Computed values

- monoclinic In2PAs (No. 8), (010) slab, slab thickness = 6.3 Å: r2SCAN E_surf 0.68 J m-2